DFT results

InGaZnO4 in a low-density amorphous state at 5.53 g/cm³, In atom (neighbours O at 2.08, 2.13 and 2.26 Å; H at 1.69 Å; nearest metal Ga at 3.37 Å; 1.69 Å from the defect) at an O vacancy holding one H (charge -1; as H on metal; the missing O was bonded to 2 In and 1 Zn; nearest metals Zn at 1.7 Å, In at 1.7 Å, In at 2.3 Å, Zn at 3.2 Å and In at 3.3 Å) / LAK ΔSCF on r²SCAN geometries (remark: not checked against measurements; a learned potential made the glass; metals trap two of the electrons, and in HSE06 such forms are almost never as stable as charge +1; without the cell's charged background, about 0.2 eV higher per unit of positive charge) / core-level In 3d binding-energy shift (relative to its element's mean in the defect-free film): -0.05 eV